Computed values

Within optB88-vdW, Cu substituting for Si (Cu$_{Si}$) (site 2 of 2) in kyanite (Al$_2$SiO$_5$) (1 of 8 replaced) (remark: doubtful: it includes the strain energy of another functional's geometry) is found to have a substitution energy of 9.82 eV. Pd substituting for Cu (Pd$_{Cu}$) in MgPtCuIn (F$\bar{4}$3m) (1 of 8 replaced) was studied in PBEsol, where its substitution energy equals -1.09 eV. Cd substituting for In (site 2 of 3) in Hf6In5Sb (Cmmm) (1 in 15) was studied in MACE-MPA-0 (machine-learned potential), where its substitution energy equals 0.22 eV. Bi substituting for Te in Zn4Se3Te (Amm2) (1 in 4) was studied in optB88-vdW (remark: doubtful: it includes the strain energy of another functional's geometry), where its substitution energy equals 2.01 eV. Pt substituting for Ir in YTiNbIr2 (I-4m2) (1 in 10) was studied in HSE06 (remark: doubtful: it includes the strain energy of another functional's geometry), where its substitution energy equals -0.08 eV. Al substituting for Ga (Al$_{Ga}$) in Mg$_2$AgGaTe$_4$ (I$\bar{4}$2m) (1 of 4 replaced) was studied in PBEsol, where its substitution energy equals -0.35 eV. Co substituting for Pt (Co$_{Pt}$) in Pt$_4$Cu$_3$Al (C2/m) (1 of 16 replaced) was studied in PBEsol, where its substitution energy equals 1.21 eV. Ca substituting for Ba (Ca$_{Ba}$) in Ba$_2$LaNbO$_6$ (C2/m) (1 of 6 replaced) was studied in HSE06, where its substitution energy equals 0.41 eV. Ti substituting for Sc (Ti$_{Sc}$) (site 1 of 3) in Sc$_3$Zr (C2/m) (1 of 24 replaced) was studied in HSE06, where its substitution energy equals 0.16 eV. Within rVV10, Cl substituting for Se (Cl$_{Se}$) in NbSn$_4$S$_8$Se$_2$ (P$\bar{3}$m1) (1 of 6 replaced) (remark: doubtful: the cells may differ in a second way, such as a distortion that only some of them made, so their differences needn't come from the stated change) is found to have a substitution energy of -1.07 eV. Se substituting for Te (Se$_{Te}$) (site 2 of 2) in ScTe (P6$_3$/mmc) (1 of 16 replaced) was studied in HSE06, where its substitution energy equals -0.68 eV. Br substituting for B (Br$_{B}$) in Nb$_3$B$_2$ (P4/mbm) (1 of 12 replaced) was studied in r2SCAN, where its substitution energy equals 4.25 eV.